[HSE06+rVV10 on r2SCAN+rVV10 geometries] one Pb atom on free-standing graphene with a single C vacancy (remark: not checked against measurements): permeation barrier across the sheet, referenced to the landing site = 5.53 eV